[r2SCAN meta-GGA] orthorhombic MgAlB4 (space group Pbam): principal EFG component V_zz at the Mg site = -0.45 ×10²¹ V/m², EFG asymmetry parameter η at the Mg site = 0.75, absolute value of the nuclear quadrupole coupling constant of magnesium = 2.14 MHz, highest zero-field quadrupole resonance frequency of the Mg nuclei = 0.590 MHz, principal EFG component V_zz at the Al site = -0.52 ×10²¹ V/m², EFG asymmetry parameter η at the Al site = 0.43
[r2SCAN meta-GGA] orthorhombic Sr(BH4)2 (space group Pbcn): principal EFG component V_zz at the Sr site = 2.08 ×10²¹ V/m², EFG asymmetry parameter η at the Sr site = 0.54, absolute value of the nuclear quadrupole coupling constant of strontium = 15.4 MHz, highest zero-field quadrupole resonance frequency of the Sr nuclei = 2.50 MHz, principal EFG component V_zz at the B site = 0.21 ×10²¹ V/m², EFG asymmetry parameter η at the B site = 0.75
[r2SCAN meta-GGA] orthorhombic Ta3MnRu2 (space group Cmmm): principal EFG component V_zz at the Mn site = 1.98 ×10²¹ V/m², EFG asymmetry parameter η at the Mn site = 0.14, absolute value of the nuclear quadrupole coupling constant of manganese = 15.8 MHz, highest zero-field quadrupole resonance frequency of the Mn nuclei = 4.71 MHz
[r2SCAN meta-GGA] orthorhombic ScMgGaSn (space group Pmmm): principal EFG component V_zz at the Sn site = 13.9 ×10²¹ V/m², EFG asymmetry parameter η at the Sn site = 0.95
[r2SCAN meta-GGA] Zr3Cu9Al2 (space group Immm): principal EFG component V_zz at the Al site = -2.08 ×10²¹ V/m², EFG asymmetry parameter η at the Al site = 0.40, absolute value of the nuclear quadrupole coupling constant of aluminum = 7.37 MHz, highest zero-field quadrupole resonance frequency of the Al nuclei = 2.15 MHz
[r2SCAN meta-GGA] orthorhombic Sc3CoAs2 (space group Pnma): principal EFG component V_zz at the Co site = -4.55 ×10²¹ V/m², EFG asymmetry parameter η at the Co site = 0.71, absolute value of the nuclear quadrupole coupling constant of cobalt = 46.2 MHz, highest zero-field quadrupole resonance frequency of the Co nuclei = 9.38 MHz
[r2SCAN meta-GGA] monoclinic FePTe (space group P21/c): principal EFG component V_zz at the Fe site = 4.02 ×10²¹ V/m², EFG asymmetry parameter η at the Fe site = 0.74, principal EFG component V_zz at the P site = -8.62 ×10²¹ V/m², EFG asymmetry parameter η at the P site = 0.85, principal EFG component V_zz at the Te site = 13.8 ×10²¹ V/m², EFG asymmetry parameter η at the Te site = 0.53
[r2SCAN meta-GGA] orthorhombic HfZrRh (space group Cmcm): principal EFG component V_zz at the Hf site = 6.62 ×10²¹ V/m², EFG asymmetry parameter η at the Hf site = 0.15, absolute value of the nuclear quadrupole coupling constant of hafnium = 540 MHz, highest zero-field quadrupole resonance frequency of the Hf nuclei = 115 MHz, principal EFG component V_zz at the Zr site = 3.51 ×10²¹ V/m², EFG asymmetry parameter η at the Zr site = 0.08
[r2SCAN meta-GGA] orthorhombic YZr2RhPt2Zn3 (space group Amm2): principal EFG component V_zz at the Y site = -4.46 ×10²¹ V/m², EFG asymmetry parameter η at the Y site = 0.11, principal EFG component V_zz at the Zr site = -2.88 ×10²¹ V/m², EFG asymmetry parameter η at the Zr site = 0.91, absolute value of the nuclear quadrupole coupling constant of zirconium = 12.3 MHz, highest zero-field quadrupole resonance frequency of the Zr nuclei = 3.29 MHz
[r2SCAN meta-GGA] Ti3CBi (space group Cmcm): principal EFG component V_zz at the C site = -0.13 ×10²¹ V/m², EFG asymmetry parameter η at the C site = 0.86, principal EFG component V_zz at the Bi site = 44.0 ×10²¹ V/m², EFG asymmetry parameter η at the Bi site = 0.44, absolute value of the nuclear quadrupole coupling constant of bismuth = 449 MHz, highest zero-field quadrupole resonance frequency of the Bi nuclei = 73.6 MHz
[r2SCAN+U] tetragonal CuMnSbO6 (space group P42nm): principal EFG component V_zz at the Cu site = 0.56 ×10²¹ V/m², EFG asymmetry parameter η at the Cu site = 0.47, absolute value of the nuclear quadrupole coupling constant of copper = 2.97 MHz, highest zero-field quadrupole resonance frequency of the Cu nuclei = 1.54 MHz, principal EFG component V_zz at the Mn site = 1.09 ×10²¹ V/m², EFG asymmetry parameter η at the Mn site = 0.73
[r2SCAN+rVV10] orthorhombic BaY2S4 (space group Pnma): principal EFG component V_zz at the Ba site = 3.53 ×10²¹ V/m², EFG asymmetry parameter η at the Ba site = 0.79, absolute value of the nuclear quadrupole coupling constant of barium = 20.1 MHz, highest zero-field quadrupole resonance frequency of the Ba nuclei = 11.0 MHz
[r2SCAN+rVV10] tetragonal Ba2Ca2Bi2Se (space group I4/mmm): principal EFG component V_zz at the Se site = 4.15 ×10²¹ V/m², EFG asymmetry parameter η at the Se site = 0.00
[r2SCAN meta-GGA] orthorhombic Ti6MoNi5 (space group Immm): principal EFG component V_zz at the Mo site = -0.62 ×10²¹ V/m², EFG asymmetry parameter η at the Mo site = 0.20, absolute value of the nuclear quadrupole coupling constant of molybdenum = 0.328 MHz, highest zero-field quadrupole resonance frequency of the Mo nuclei = 0.098 MHz
[r2SCAN+U] rhombohedral K6Na2MnW6O24·12H2O (space group R-3m): principal EFG component V_zz at the K site = 1.26 ×10²¹ V/m², EFG asymmetry parameter η at the K site = 0.92, absolute value of the nuclear quadrupole coupling constant of potassium = 1.84 MHz, highest zero-field quadrupole resonance frequency of the K nuclei = 1.04 MHz, principal EFG component V_zz at the Na site = 0.21 ×10²¹ V/m², EFG asymmetry parameter η at the Na site = 0.00
[r2SCAN meta-GGA] HfTi2SnC (space group P4/mmm): principal EFG component V_zz at the Hf site = -50.4 ×10²¹ V/m², EFG asymmetry parameter η at the Hf site = 0.02, absolute value of the nuclear quadrupole coupling constant of hafnium = 4110 MHz, highest zero-field quadrupole resonance frequency of the Hf nuclei = 881 MHz, principal EFG component V_zz at the Ti site = -11.8 ×10²¹ V/m², EFG asymmetry parameter η at the Ti site = 0.32
[r2SCAN meta-GGA] hexagonal Zr6PdTe2 (space group P-62m): principal EFG component V_zz at the Pd site = 7.74 ×10²¹ V/m², EFG asymmetry parameter η at the Pd site = 0.00, absolute value of the nuclear quadrupole coupling constant of palladium = 124 MHz, highest zero-field quadrupole resonance frequency of the Pd nuclei = 37.1 MHz, principal EFG component V_zz at the Te site = -4.14 ×10²¹ V/m², EFG asymmetry parameter η at the Te site = 0.00
[r2SCAN meta-GGA] cubic Sr10Al2ClF25 (space group Fd-3m): principal EFG component V_zz at the Al site = 0.29 ×10²¹ V/m², EFG asymmetry parameter η at the Al site = 0.00, absolute value of the nuclear quadrupole coupling constant of aluminum = 1.04 MHz, highest zero-field quadrupole resonance frequency of the Al nuclei = 0.313 MHz, principal EFG component V_zz at the Cl site = 0.00 ×10²¹ V/m²
[r2SCAN meta-GGA] MgPd6Au2 (space group C2/m): principal EFG component V_zz at the Mg site = 0.14 ×10²¹ V/m², EFG asymmetry parameter η at the Mg site = 0.92, absolute value of the nuclear quadrupole coupling constant of magnesium = 0.689 MHz, highest zero-field quadrupole resonance frequency of the Mg nuclei = 0.185 MHz
[r2SCAN+rVV10] TiBi (space group P4/nmm): principal EFG component V_zz at the Ti site = 3.15 ×10²¹ V/m², EFG asymmetry parameter η at the Ti site = 0.00, absolute value of the nuclear quadrupole coupling constant of titanium = 18.8 MHz, highest zero-field quadrupole resonance frequency of the Ti nuclei = 4.04 MHz, principal EFG component V_zz at the Bi site = -26.1 ×10²¹ V/m², EFG asymmetry parameter η at the Bi site = 0.00
[r2SCAN meta-GGA] orthorhombic CuP2 (space group Pna21): principal EFG component V_zz at the Cu site = -2.57 ×10²¹ V/m², EFG asymmetry parameter η at the Cu site = 0.89, absolute value of the nuclear quadrupole coupling constant of copper = 13.7 MHz, highest zero-field quadrupole resonance frequency of the Cu nuclei = 7.69 MHz
[r2SCAN+rVV10] triclinic C38H24Co2N6O10 (space group P-1): principal EFG component V_zz at the Co site = -17.2 ×10²¹ V/m², EFG asymmetry parameter η at the Co site = 0.21, absolute value of the nuclear quadrupole coupling constant of cobalt = 175 MHz, highest zero-field quadrupole resonance frequency of the Co nuclei = 37.3 MHz
[r2SCAN+rVV10] monoclinic CsCeSnSe4 (space group P21/m): principal EFG component V_zz at the Cs site = 4.44 ×10²¹ V/m², EFG asymmetry parameter η at the Cs site = 0.18, absolute value of the nuclear quadrupole coupling constant of cesium = 0.368 MHz, highest zero-field quadrupole resonance frequency of the Cs nuclei = 0.079 MHz, principal EFG component V_zz at the Sn site = -4.16 ×10²¹ V/m², EFG asymmetry parameter η at the Sn site = 0.88
[r2SCAN meta-GGA] hexagonal CaYPd4Al2 (space group P-6m2): principal EFG component V_zz at the Al site = 3.42 ×10²¹ V/m², EFG asymmetry parameter η at the Al site = 0.00, absolute value of the nuclear quadrupole coupling constant of aluminum = 12.1 MHz, highest zero-field quadrupole resonance frequency of the Al nuclei = 3.64 MHz